Computed values

| Crystal | Symmetry | System | experiment | Method | Result |
|---|---|---|---|---|---|
| Ca1 F4 Pb1 | P2_1/m, no. 11 | - | - | PBE | calculated max. energy gap near E_F 4.922 eV; calculated electronic gap between occupied and empty levels 4.922 eV |
| As1 Ga1 In4 P4 | Cm, no. 8 | (010) surface plane, 8.2 Å film | - | PBEsol | E_vac − E_CBM 4.01 eV |
| wurtzite indium antimonide | P6_3mc, no. 186 | (11-20) surface plane, 7.0 Å film | bulk InSb (cubic, F-43m): band gap 0.18 eV (300 K) | LDA | calculated band-gap energy 0.72 eV |
| tellurium-I | - | - | band gap 0.33 eV (hexagonal) | r2SCAN | calculated band-gap energy 0.51 eV |